[r²SCAN] Hg2IrF8 in No. 12: Ir-projected spin moment magnitude from a calculation with spin-orbit coupling = 0.07 Bohr magnetons, total spin magnetic moment with spin-orbit coupling = 0.14 μB per formula unit
[r²SCAN+U] PbCo(PO4)2 in C2/m: Co-projected spin moment magnitude from a calculation with spin-orbit coupling = 2.59 Bohr magnetons
[r²SCAN] Rb2KHg3F12 in P-1: Hg-projected spin moment magnitude from a calculation with spin-orbit coupling = 0.32 Bohr magnetons, F-projected spin moment magnitude from a calculation with spin-orbit coupling = 0.16 Bohr magnetons, total spin magnetic moment with spin-orbit coupling = 0.97 μB per formula unit
[r²SCAN] MgZn2IrO6 in No. 146: Ir-projected spin moment magnitude from a calculation with spin-orbit coupling = 0.98 Bohr magnetons
[r²SCAN+rVV10] RbNaPaS3 in No. 11: Pa-projected spin moment magnitude from a calculation with spin-orbit coupling = 0.80 Bohr magnetons, total spin magnetic moment with spin-orbit coupling = 0.92 μB per formula unit
[r²SCAN] Bi2CuIrO6 in No. 14: Ir-projected spin moment magnitude from a calculation with spin-orbit coupling = 0.21 Bohr magnetons, total spin magnetic moment with spin-orbit coupling = 0.05 μB per formula unit
[r²SCAN] Yb4Rh7As6 in No. 229: Yb-projected spin moment magnitude from a calculation with spin-orbit coupling = 0.29 Bohr magnetons, total spin magnetic moment with spin-orbit coupling = 1.17 μB per formula unit
[r²SCAN] Sr2Ir3O9 in No. 197: Ir-projected spin moment magnitude from a calculation with spin-orbit coupling = 0.20 Bohr magnetons, total spin magnetic moment with spin-orbit coupling = 1.24 μB per formula unit
[r²SCAN] ZnIrF6 in R-3: Ir-projected spin moment magnitude from a calculation with spin-orbit coupling = 0.05 Bohr magnetons, total spin magnetic moment with spin-orbit coupling = 0.11 μB per formula unit
[r²SCAN] SrIrO3 in No. 167: Ir-projected spin moment magnitude from a calculation with spin-orbit coupling = 0.26 Bohr magnetons
[r²SCAN] KAg2IrF8 in P2/m: Ir-projected spin moment magnitude from a calculation with spin-orbit coupling = 0.30 Bohr magnetons, total spin magnetic moment with spin-orbit coupling = 1.45 μB per formula unit
[r²SCAN] CaHfIrO6 in No. 163: Ir-projected spin moment magnitude from a calculation with spin-orbit coupling = 1.08 Bohr magnetons, O-projected spin moment magnitude from a calculation with spin-orbit coupling = 0.16 Bohr magnetons
[r²SCAN] Na4Pd3IrO8 in No. 12: Ir-projected spin moment magnitude from a calculation with spin-orbit coupling = 0.18 Bohr magnetons, total spin magnetic moment with spin-orbit coupling = 0.42 μB per formula unit
[r²SCAN+rVV10] MgIrBr6 in No. 12: Ir-projected spin moment magnitude from a calculation with spin-orbit coupling = 0.11 Bohr magnetons
[r²SCAN+rVV10] KLiIrCl6 in No. 163: Ir-projected spin moment magnitude from a calculation with spin-orbit coupling = 0.06 Bohr magnetons, total spin magnetic moment with spin-orbit coupling = 0.12 μB per formula unit
[r²SCAN] Rb2LiHg3F12 in R-3: Hg-projected spin moment magnitude from a calculation with spin-orbit coupling = 0.32 Bohr magnetons, F-projected spin moment magnitude from a calculation with spin-orbit coupling = 0.16 Bohr magnetons, total spin magnetic moment with spin-orbit coupling = 2.92 μB per formula unit